DFT results

At the rVV10 level, N substituting for Se in 2H-TaSe2 (P63/mmc) (1 in 16) shows a substitutional energy of 0.47 eV.
According to PBEsol, gallium at the aluminum position (7-fold site) in Sr-Zn-Al compound SrZn2Al5 (No. 71) (1 in 20) has a substitutional energy of -0.14 eV.
According to PBEsol, niobium at the titanium position in zirconium titanium nitride ZrTi2N (No. 65) (1 in 18) has a substitutional energy of 0.42 eV.
At the PBEsol level, vanadium at the silicon position (site 1 of 2) in two-layer pseudowollastonite (calcium metasilicate) (1 in 6) shows a substitutional energy of 2.06 eV.
At the HSE06+D3(BJ) level, lead at the indium position in indium bismuth telluride In2Bi2Te5 (No. 164) (1 in 8) (remark: doubtful: it includes the strain energy of another functional's geometry) shows a substitutional energy of 0.09 eV.
According to LDA, bismuth at the selenium position in germanium diselenide (GeSe2) (No. 12) (1 in 24) (remark: doubtful: it includes the strain energy of another functional's geometry) has a substitutional energy of 1.17 eV.
According to r2SCAN, iron at the palladium position in Pd-Ni-Ga compound PdNiGa (No. 129) (1 in 8) (remark: doubtful) has a substitutional energy of 1.22 eV.
According to PBEsol, silicon at the aluminum position in ordered Ga0.5Al0.5BAs2 (No. 38) (1 in 4) has a substitutional energy of 1.14 eV.
According to HSE06, tungsten at the titanium position (next to 1 Rh and 12 Ti) in Ti-Rh compound Ti5Rh (No. 123) (1 in 20) has a substitutional energy of 0.23 eV.
At the r2SCAN level, lead at the silver position in Ca-Mg-Ag compound Ca2Mg3Ag (No. 194) (1 in 6) shows a substitutional energy of -0.74 eV.
According to PET-OMat-S+D3(BJ) (machine-learned potential), lutetium at the bismuth position (3-fold site) in laitakarite (Bi4Se3) (1 in 16) has a substitutional energy of -0.82 eV.
According to vdW-DF2, Ag substituting for Mn (5-fold site) in Mn3N2 (I4/mmm) (1 in 24) (remark: doubtful: it includes the strain energy of another functional's geometry) has a substitutional energy of 2.95 eV.